First-principles data

## Mo3ReS8 (#187)
PBE+D3(BJ) results
density of states within about 0.4 eV of the Fermi level: 0.254 states/eV per atom

## P2Se5 (#43)
LAK results
hole mass (harmonic mean over directions): 1.006 m_e

## HfSiC2 (P63mc), +1% biaxial strain in the (10-10) plane
PBEsol results
remark: without LO-TO splitting
top optical phonon: 825 cm⁻¹

## BiF6HgK2 (#225), lattice parameters set to Rb2HgBiF6 values
revTPSS results
density of states at the Fermi level: 0.324 states/eV per atom